tetragonal Hf₂Ag (I4/mmm, #139) (+3% biaxial strain parallel to (001)) was studied in PBEsol (remark: doubtful: differences from other cells or methods may come from unequal k-meshes, smearings or other settings; without LO-TO splitting), where its ω_max(Γ) equals 159 cm-1.